Computed values

Q: What does DFT (r2SCAN) give for CuO in P4_2/mmc (for T = 300 K)?
A: The lattice thermal conductivity κ_L is 53 W/mK, the isotopically pure lattice thermal conductivity is 54 W/mK, the κ_L at 100 nm grain size is 28 W/mK, the lattice thermal diffusivity α_L is 17 mm²/s, the isochoric heat capacity Cv is 3.05 MJ/(m³ K) and the heat-capacity-weighted phonon–phonon linewidth in per cent of frequency is 0.86.
In the lab, CuO (C2/c) shows a thermal conductivity of 13.5 W/(m K) (298 K).

Q: What does r2SCAN+U give for SrNi2O4 in P21/m?
A: The square root of the a-axis mean-square displacement of O at 298 K is 0.073 Å, the RMS atomic displacement (O, b axis, 298 K) is 0.080 Å and the square root of the c-axis mean-square displacement (MSD) of O at 298 K is 0.080 Å.

Task: estimate the r2SCAN+SOC result for n-type conduction in Ca(N3)2 in Fddd.
Answer: Seebeck coefficient S at T = 300 K and doping concentration 1e+18 cm⁻³ -493 uV/K, Seebeck coefficient S at T = 300 K and doping concentration 1e+19 cm⁻³ -298 uV/K, Seebeck coefficient S at T = 300 K and doping concentration 1e+20 cm⁻³ -125 uV/K and Seebeck coefficient S at T = 300 K and doping concentration 1e+21 cm⁻³ -53 uV/K

Task: estimate the DFT (r2SCAN) result for SmPS in Pnma.
Answer: vibrational free energy at 50 K 39 meV/atom, vibrational free energy at 100 K 36 meV/atom, vibrational free energy at 200 K 21 meV/atom, vibrational free energy at 298 K -4 meV/atom, vibrational free energy at 600 K -123 meV/atom and vibrational free energy at 1000 K -339 meV/atom

Q: What does r2SCAN+rVV10 and HSE06 give for Mg4MnTe4S in I-4 (remark: signs depend on the cell's orientation)?
A: The piezoelectric tensor component e14 is 0.12 C/m2, the piezoelectric tensor component e15 is 0.10 C/m2, the piezoelectric tensor component e31 is 0.10 C/m2 and the piezoelectric tensor component e36 is 0.12 C/m2.

Q: What does r2SCAN+U give for MgMnV(PO4)2F2 in P-1 (for T = 600 K)?
A: The κ_L along a is 2.6 W/mK, the b-axis lattice thermal conductivity is 3.9 W/mK and the c-axis lattice thermal conductivity is 3.1 W/mK.

Q: What does DFT (r2SCAN) give for BaGe4O9 in P321 (for T = 600 K)?
A: The frequency below which phonons contribute 50% of κ_L in 100 nm grains is 72 1/cm and the frequency below which phonons contribute 90% of κ_L in 100 nm grains is 314 1/cm.

Q: What does r2SCAN+U give for Li6CoO4 in P4_2/nmc (remark: without LO-TO splitting)?
A: The highest phonon wavenumber at q = 0 (without LO–TO splitting) is 696 1/cm.

Task: estimate the HSE06+SOC result for hole-type charge carriers in LiNb3O8 in Cmcm (remark: The holes are so heavy that they may hop rather than move in bands, which the calculation assumes).
Answer: maximum power factor divided by relaxation time at 300 K 10 ×10¹⁰ W/(m K² s), maximum power factor divided by relaxation time at 600 K 16 ×10¹⁰ W/(m K² s) and maximum power factor divided by relaxation time at 900 K 18 ×10¹⁰ W/(m K² s)

Task: estimate the r2SCAN+SOC result for hole-type charge carriers in Ga2Te3 in Imm2 (remark: The undoped crystal's own electrons and holes change the coefficient by 10 μV/K or more up to 10¹⁸ per cm³ at 600 K and up to 10¹⁹ at 900 K, and the second set's often at heavier doping and lower temperature too. Those values, of which some even have their sign reversed, hang on the gap, and on giving electrons and holes the same relaxation time. r2SCAN usually makes a gap too narrow. HSE06 gives these bands a gap of 0.92 eV).
Answer: Seebeck coefficient S at T = 600 K and doping concentration 1e+18 cm⁻³ 298 uV/K, Seebeck coefficient S at T = 600 K and doping concentration 1e+19 cm⁻³ 403 uV/K, Seebeck coefficient S at T = 600 K and doping concentration 1e+20 cm⁻³ 212 uV/K and Seebeck coefficient S at T = 600 K and doping concentration 1e+21 cm⁻³ 49 uV/K

Q: What does r2SCAN+rVV10 give for Ba5CrN5 in C2/m?
A: The average vibrational frequency of the barium atoms is 97 1/cm, the average vibrational frequency of the chromium atoms is 414 1/cm and the average vibrational frequency of the nitrogen atoms is 401 1/cm.

Q: What does HSE06+SOC give for electrons in Bi2InS4F in C2/m?
A: The Seebeck coefficient S at T = 300 K and doping concentration 1e+18 cm⁻³ is -558 uV/K, the Seebeck coefficient S at T = 300 K and doping concentration 1e+19 cm⁻³ is -361 uV/K, the Seebeck coefficient S at T = 300 K and doping concentration 1e+20 cm⁻³ is -170 uV/K and the Seebeck coefficient S at T = 300 K and doping concentration 1e+21 cm⁻³ is -42 uV/K.

Task: estimate the HSE06+SOC result for hole-type charge carriers in laitakarite (Bi4Se3).
Answer: Seebeck coefficient S at T = 900 K and doping concentration 1e+18 cm⁻³ -73 uV/K, Seebeck coefficient S at T = 900 K and doping concentration 1e+19 cm⁻³ -72 uV/K, Seebeck coefficient S at T = 900 K and doping concentration 1e+20 cm⁻³ -52 uV/K and Seebeck coefficient S at T = 900 K and doping concentration 1e+21 cm⁻³ 41 uV/K

Task: estimate the r2SCAN+SOC result for hole-type charge carriers in TiPtSi in Pnma (remark: The undoped crystal's own electrons and holes change the coefficient by 10 μV/K or more up to 10²¹ per cm³ at 300 K, up to 10²¹ at 600 K and up to 10²¹ at 900 K, and the second set's often at heavier doping and lower temperature too. Those values hang on the overlap, and on giving electrons and holes the same relaxation time. HSE06 gives these bands no gap).
Answer: Seebeck coefficient S at T = 600 K and doping concentration 1e+18 cm⁻³ 14 uV/K, Seebeck coefficient S at T = 600 K and doping concentration 1e+19 cm⁻³ 14 uV/K, Seebeck coefficient S at T = 600 K and doping concentration 1e+20 cm⁻³ 22 uV/K and Seebeck coefficient S at T = 600 K and doping concentration 1e+21 cm⁻³ 56 uV/K

Task: estimate the DFT (r2SCAN) result for K2Ag2GeS4 in Fddd.
Answer: square root of the a-axis mean-square displacement of Ge at 298 K 0.112 Å, RMS atomic displacement (Ge, b axis, 298 K) 0.118 Å, square root of the c-axis mean-square displacement (MSD) of Ge at 298 K 0.119 Å, square root of the a-axis mean-square displacement of S at 298 K 0.135 Å, RMS atomic displacement (S, b axis, 298 K) 0.137 Å and square root of the c-axis mean-square displacement (MSD) of S at 298 K 0.144 Å

Q: What does r2SCAN and r2SCAN+rVV10 give for Ba3SrTe4 in Cmmm?
A: The electronic dielectric constant is 5.39, the ionic dielectric constant ε_ion is 5.66, the n is 2.32, the Δn is 0.002, the sub-bandgap reflectance is 0.158 and the electronic dipole polarizability is 47.2 Å³ per formula unit.